DFT results

Pt₂TiO₆ [P4₂/mnm], temperature: 300, mass of: Ti, mass: 195.1 | Boltzmann equation in r2SCAN+U, with Ti's mass set to 195.1 | average lattice thermal conductivity at 300 K (BTE, r2SCAN+U) with the atomic mass of one element changed 23.12 W/mK | phonon thermal conductivity κ_ph in the best heat-conducting direction at 300 K with the mass of one atomic species altered (Boltzmann transport, r2SCAN with a Hubbard U correction) 24.69 W/mK | lowest directional κ_L at 300 K (r2SCAN+U, phonon BTE, one element's mass altered) 22.33 W/mK | lattice thermal conductivity anisotropy ratio κ_max/κ_min at 300 K (BTE, r2SCAN+U, one element's mass changed) 1.11 | mean lattice thermal conductivity κ_l at 300 K with all elements monoisotopic and one assigned a different mass (Boltzmann transport, r2SCAN with a Hubbard U) 23.85 W/mK | mean phonon Γ/ω at 300 K (r2SCAN+U BTE, atomic mass of one species altered) 0.73 %